Calculations on a Fe(Ga)-Mg(Ga) pair in monoclinic Ga2O3 (charge 0, spin 2, on the Ga site with 6 O at a mean 2.00 Å and the Ga site with 6 O at a mean 2.00 Å, about C1 symmetry, nucleus: Ga with 4 O at 1.82 to 1.88 Å, 3.33 Å from the atom with the most spin) with DD-PBE0 on HSE06 geometries (remark: the isotropic part lacks core polarization) yield an isotropic hf interaction constant a of ⁶⁹Ga of 10.2 MHz and an axial hyperfine coupling constant b of ⁶⁹Ga (with A∥ = a + 2b) of 0.98 MHz.
With r2SCAN on HSE06 geometries, we obtain for Ru on Ga's site in wurtzite GaN (space group P63mc) (charge -1, spin 2, about Cs symmetry, nucleus: Ga with 4 N at 1.95 Å, 5.22 Å from the atom with the most spin) (remark: the ground state is unsure; the isotropic part lacks core polarization; in a test radical the isotropic part was over 25% off the all-electron value) an isotropic hf interaction constant a of ⁶⁹Ga of 6.79 MHz and an axial hyperfine coupling constant b of ⁶⁹Ga (with A∥ = a + 2b) of 0.41 MHz.